Calculations on the neutral Hf vacancy in Sc-Hf-Pd compound ScHfPd6 (P63/mmc) (32-atom simulation cell, with respect to the elemental phases) with hybrid DFT (HSE06) (remark: doubtful: it includes the strain energy of another functional's geometry) yield a defect formation enthalpy ΔHf of 5.68 eV. With hybrid DFT (HSE06), we obtain for the neutral Sb vacancy (site 2 of 8) in indium gallium aluminum antimonide In4Ga3AlSb8 (Pm) (32-atom simulation cell, with respect to the elemental phases) (remark: doubtful: it includes the strain energy of another functional's geometry) a defect formation enthalpy ΔHf of 2.66 eV.